First-principles data

Formula; Space group; Case; Method; Remark; Result
AlIr; Pm-3m; V_Al–Br complex, Br with 8 Ir and 6 Al neighbors; r2SCAN+rVV10 on rescaled r2SCAN geometries; "not checked against measurements; the real crystal is probably full of vacancies, unlike this ideal one; the small cell strains the interstitial, raising its energy"; "interstitial Br–vacancy binding energy without zero-point correction (positive = attractive) 5.56 eV; Br–vacancy binding energy (relative to interstitial Br, positive for attraction, with r2SCAN ZPE correction) 5.59 eV"
NTa; P-62m; V_N–Br complex, Br with 5 Ta and 6 N neighbors; r2SCAN+rVV10 on rescaled r2SCAN geometries; "not checked against measurements; the small cell strains the interstitial, raising its energy"; "interstitial Br–vacancy binding energy without zero-point correction (positive = attractive) 3.62 eV; Br–vacancy binding energy (relative to interstitial Br, positive for attraction, with r2SCAN ZPE correction) 3.62 eV"
RhAl; Pm-3m; Br trapped at a vacancy of Rh, Br next to 8 Al and 6 Rh; r²SCAN; "not checked against measurements; the small cell strains the interstitial, raising its energy"; "interstitial Br–vacancy binding energy without zero-point correction (positive = attractive) 5.24 eV; vacancy trapping energy of interstitial bromine with zero-point correction (positive when trapping is favorable) 5.26 eV"